Task: estimate the PBEsol result for MgNi2Si (Fm-3m).
Answer: net magnetic moment μ 0.00 μB per atom

Task: estimate the r2SCAN result for Cs2CuNbTe4 (Fddd, no. 70).
Answer: net magnetic moment μ 0.00 μB per atom